Calculated properties

oxygen vacancy (V_O) in amorphous indium gallium magnesium oxide with In:Ga:Mg = 1:1:1, site-averaged, N = 3, O-site neighbors: 1 In, 2 Ga, 1 Mg | HSE06 (remark: a learned potential made the glass; not checked against measurements) | lowest single-hop barrier (charge +2, the vacancy moves): 0.74 eV
O_i in a-In-Ga-Zn-O (In:Ga:Zn = 1:2:1), averaged over sites | HISS (remark: a learned potential made the glass; not checked against measurements; it may sooner change its charge at most sites; a lower hop is often missed) | lowest single-hop barrier (charge 0, the O-O bond passes to another pair of O): 1.92 eV
(N₂)_i in amorphous In–Ga–Zn–O (In:Ga:Zn = 2:2:1), void-adjacent site average | HSE06 (remark: a learned potential made the glass; not checked against measurements; a lower hop is often missed; one hop doesn't show how mobile it is; the sites that gave a value needn't be typical) | lowest single-hop barrier (charge 0, N2 moves to another place): 1.24 eV
interstitial F in non-crystalline In-Ga oxide of metal ratio In:Ga = 1:2, mean over 3 sites with 2 Ga around the defect's anion | HSE06 (remark: a learned potential made the glass; not checked against measurements; a lower hop is often missed; one hop doesn't show how mobile it is) | lowest single-hop barrier (charge -1, F moves to another place): 0.76 eV
O interstitial defect in a low-density amorphous InGaZnO₄ network (5.24 g cm⁻³), averaged over sites | HSE06 (relaxed in HSE06) (remark: a learned potential made the glass; not checked against measurements; it may sooner change its charge at most sites; a lower hop is often missed) | lowest single-hop barrier (charge 0, the O-O bond passes to another pair of O): 1.46 eV
interstitial H in amorphous In-Al oxide (In:Al = 2:1), mean over sites | HISS (remark: a learned potential made the glass; not checked against measurements) | lowest single-hop barrier (charge +1, the proton moves to another O): 0.72 eV